Calculations on a (0001)-oriented surface of Mn$_3$Sn (P6$_3$/mmc) (4.3 Å film) with r²SCAN yield a vacuum work function of 4.23 eV.
With GGA-PBEsol, we obtain for Fe$_3$Co$_4$ (I4mm) a unit-cell parameter a of 2.778 Å and a unit cell dimension c of 19.67 Å.
Calculations on a (001)-oriented slab of NbC (about 11 Å thick, with Ta for the outermost Nb) with GGA-PBE yield a vacuum work function of 3.69 eV.
Calculations on V$_\text{Si}^{0}$ (next to 3 Mo, 5 Si and 2 W) in W$_2$MoSi$_6$ (Fmmm) (27-atom cell) with GGA-PBEsol yield a DOS near E$_F$ (about ±0.4 eV) of 0.343 states/eV per atom.
Calculations on Ni$_3$SnPbS$_2$ (R$\bar{3}$m) with GGA-PBE yield a formation energy per atom of -0.35 eV per atom.
With GGA-PBE, we obtain for V$_\text{Sb}^{0}$ (next to 4 Ga) in Ga$_3$AlAs$_2$Sb$_2$ (R3m) (32-atom cell) a mean radial displacement of the defect's first coordination shell (positive outward) of -0.064 Å and a greatest distance moved by any host atom of 0.362 Å.
With GGA-PBEsol, we obtain for a neutral H interstitial in AgAlO2 (P63/mmc) (32-atom cell) a calculated electronic gap between occupied and empty levels of 0.000 eV.
With GGA-PBE, we obtain for Ni substituting for Rh in RhCo (R-3m) (1 in 16) a unit-cell parameter a of 2.634 Å, a unit cell dimension c of 12.71 Å, an average bond length at the dopant site (12 nearest neighbors) of 2.592 Å and a volumetric strain based on volume per atom of -0.864 %.
With LDA, we obtain for the (001) surface of Ta2NbGe6 (C222) (20.4 Å film) a vacuum work function of 4.66 eV.
With HSE, we obtain for an isolated sheet of BiSbTe$_3$ (R3m) (1 layer) (remark: doubtful) a valence band maximum below the vacuum level of 5.43 eV.
With PET-OMat-S (machine-learned potential), we obtain for MnAuZn$_2$ (P4/mmm) a cell volume per atom of 14.9 Å³ per atom.
With PBE+D3(BJ), we obtain for a sheet of In2SeS (R3m) (2 layers) a cleavage energy of 0.30 J m-2.
With LDA, we obtain for Pb$_2$ZrTiO$_6$ (I4mm) (remark: doubtful: the cell and its end members may not have kept one structure) an excess enthalpy over a mechanical mixture of P4mm PbTiO$_3$ and P4mm PbZrO$_3$ of 2.270 meV per atom.
With LDA, we obtain for an isolated sheet of VReSe$_4$ a formation energy per atom of -0.51 eV per atom.
Calculations on Ge$_2$ScBiSeTe$_4$ (Cm) with HSE yield a calculated band gap of 0.90 eV.
Calculations on a (10$\bar{1}$0)-oriented slab of MgO (about 12 Å thick, with Zn for the outermost Mg) with HSE06+D4 yield a calculated band gap of 3.72 eV.